Calculated properties

Within rev-vdW-DF2, adsorbed IrF6 on Ir(211) (remark: some starts fell apart, so it may be short-lived) is found to have a shortest Ir-Ir bond length at the adsorbate/surface interface of 2.70 angstrom, a shortest F–Ir bond length between adsorbate and surface of 2.04 angstrom and a maximum Ir-F bond length within the adsorbate of 2.12 angstrom.